## CH₃NCNCH₃ on Si-terminated CoSi₂(111)
rev-vdW-DF2 results
remark: this method missed its lab check
Ead (negative = bound): -2.44 eV
formation energy referenced to gas-phase CH₄, NH₃ and H₂: 2.88 eV

## MeNH2 adsorbed on Ru(0001), with a full layer of H in fcc hollows, intact molecule, surface coverage 0.99 nm^-2
r²SCAN+rVV10 results
deformation energy of the substrate: 0.24 eV
adsorbate distortion energy: 0.02 eV
interaction energy of the deformed adsorbate and surface: -0.87 eV
E_ads,nl (nonlocal dispersion part of the adsorption energy): -0.28 eV

## dissociation of adsorbed CH₃NCH₂ into adsorbed CH₂NCH₂ and H on Mo/Si-terminated tetragonal MoSi₂(110)
optB88-vdW//rev-vdW-DF2 results
remark: the same calculation in rev-vdW-DF2 missed its lab check
reaction barrier measured from the adsorbed reactant: 1.00 eV
transition-state energy relative to the gas-phase reactant: -1.09 eV

## amorphous Ga2O3, O atom (bonded to 3 Ga at 1.83 to 1.93 Å) (the higher in coupling of 2 such), defect-free, quenched sample 2
r²SCAN with semicore states results
remark: such values missed their lab check; a learned potential made the glass
¹⁷O quadrupole coupling C_Q (eQV_zz/h): 6.50 MHz

## α-Al₂O₃ [R3̄c], Al-site C adjacent to O-site Cl, net charge +2 e
r²SCAN results
remark: such values missed their lab check
O 1s binding-energy shift from the defect-free crystal in the initial-state approximation (average of 2 atoms 1.2 Å from the defect center): 3.17 eV
initial-state ΔBE(O 1s) vs. defect-free crystal (single atom at r = 1.6 Å from defect center): 3.22 eV
initial-state ΔBE(O 1s) vs. defect-free crystal (single atom at r = 2.5 Å from defect center): 1.00 eV
O 1s binding-energy shift from the defect-free crystal in the initial-state approximation (average of 2 atoms 2.8 Å from the defect center): 0.96 eV
O 1s binding-energy shift from the defect-free crystal in the initial-state approximation (average of 2 atoms 3.1 Å from the defect center): -0.94 eV
O 1s binding-energy shift from the defect-free crystal in the initial-state approximation (average of 2 atoms 4.3 Å from the defect center): 1.34 eV

## TiN (100), bare, reaction RuO4 → RuO3* + O* at a full inhibitor layer of benzotriazole (bound by benzotriazole → C6H4N3* + ½ H2; 5.0 per nm²), less one molecule per cell,, surface cell area 1.78 nm², p = 10 Pa
transition-state theory on optB88-vdW//r²SCAN+rVV10 results
remark: not checked against measurements; from a constrained structure, not a true saddle; the adsorbed precursor is ionized, so this holds only at about one per cell; the rate leaves out the wait in a deeper state, so may be far too fast; the top may be a constrained point on the way into the layer; with estimated vibrations
Arrhenius activation energy of the surface reaction starting from the adsorbed state at 250 °C: 1.00 eV
log10 of the forward rate constant from the adsorbed state (s⁻¹) at 250 °C: 2.4

## dissociation of RuHF₃⁻ into RuF₃⁻ and H in the gas phase
ωB97M-V//ωB97X-D3(BJ) results
remark: not checked against measurements
dissociation energy at 0 K: 2.48 eV

## Pca2_1 Hf₀.₅Zr₀.₅O₂:W with 12.5% W and 6.25% charge-compensating vacancies, both on the cation sublattice, no applied stress, one SQS realization with cell contents Zr₁₄Hf₁₂W₄O₆₄
LDA results
remark: not checked against measurements
average high-frequency dielectric constant ε∞: 5.41

## hafnium zirconium oxide (HfZrO₄) [Cmmm], Zr-site P
HSE06 results
remark: this method missed its lab check
highest stable charge state: 1 e
lower end of the stable charge-state range: -1 e

## OH-terminated 4H-SiC(0001) (one OH per surface Si atom), reaction O-H* + MoO2Cl2 → O-MoO2Cl* + HCl, lateral cell area: 0.98 nm²
r²SCAN+rVV10 results
remark: on the hexagonally stacked one of this polytype's two terraces
product-state length of the newly formed Mo–O bond: 1.91 Å

## OH-covered a-SiO₂ with 4.1 OH nm⁻², reaction O-H* + O-SiH2(NHtBu)* → (O)2SiH2* + tBuNH2 (later ligand exchange; following O-H* + SiH2(NHtBu)2 → O-SiH2(NHtBu)* + tBuNH2; the grafted Si is bonded to one O of the surface), 1.45 nm² slab cell
RPBE//r²SCAN+rVV10 results
remark: not checked against measurements; one patch of a glass that a learned potential made
overall reaction energy to separated products, best site found: -0.45 eV

## Mo(110)/m-HfO₂(010)/Mo(110) MIM structure with 5.6 added oxygen atoms per nm², O atom (bonded to 1 Hf at 2.08 Å and 3 Mo at 2.11 to 2.34 Å; 1.4 Å outside the electrode's outer plane) in a stack
r²SCAN ΔSCF results
remark: atoms' shifts narrowly missed their lab check; one small model of the interface; the shift's zero is unsure by a few tenths of an eV
O 1s BE shift (reference: mean peak position in monoclinic HfO₂(010), 3–5.5 Å from the metal): -0.21 eV